Computed values

We ran TASK on ZnMg3S3Te [No. 160] (on the lattice of Cd3ZnS3Te) and found that its calculated Eg is 3.48 eV. When TiLaMg6 [No. 123] is calculated with DFT-PBEsol (remark: not the ground state), the formation enthalpy is 0.07 eV per atom. We ran LAK on Ti2IrSi2 [Immm] and found that its V/N is 15.0 Å3/atom. We ran TASK on Cs3FI2 [No. 164] (remark: doubtful) and found that its hole eff. mass (directional harmonic avg.) is 2.106 m₀. When GaLuO3 [No. 155] is calculated with DFT-PBEsol, the V/N is 11.6 Å3/atom. We ran DFT (LDA) on GaYCu2S4 [No. 82] and found that its formation enthalpy is -0.98 eV per atom. We ran DFT-PBEsol on GaAl3N2As2 [No. 35] and found that its formation enthalpy is -0.48 eV per atom. We ran B1WC on Cs2HgPo2 [C2/m] (+1% uniaxial strain along [001]) and found that its calculated minimum direct energy gap is 1.932 eV. We ran SevenNet-l3i5 (machine-learned potential) on TbGeBi [No. 63] and found that its lowest optical-branch frequency at the BZ center (negative for an imaginary mode) is 33.70 cm^-1. When NiCuTe [F-43m] (-1% biaxial strain in the (001) plane) is calculated with DFT-HSE06, the V/N is 16.4 Å3/atom. We ran LDA+SOC on Ga5Ti3 [No. 47] and found that its DOS within ~0.2 eV of EF is 0.533 states/eV per atom. When AlBa2SbO6 [No. 225] is calculated with HISS+SOC, the calculated Eg is 4.79 eV. We ran DFT-r2SCAN on La3Al [Pm-3m] and found that its DOS within ~0.2 eV of EF is 1.317 states/eV per atom, its mean Fermi speed is 3.174 10⁵ m/s, its GH is 20.41 GPa, its polycrystalline Young's modulus (Hill) is 52.07 GPa, its C11 is 59.14 GPa and its C12 is 28.46 GPa. When tetrarooseveltite (bismuth(III) arsenate) (-1.5% biaxial strain in the (110) plane) is calculated with DFT-HSE06, the calculated Eg is 4.33 eV. We ran DFT-r2SCAN on K2GeBr4 [No. 12] (remark: doubtful) and found that its electron effective mass m* is 0.60 m₀. We ran DFT-PBEsol on MgCaRb2F6 [No. 225] (at 1.5 GPa) and found that its lowest optical-branch frequency at the BZ center (negative for an imaginary mode) is 70.14 cm^-1.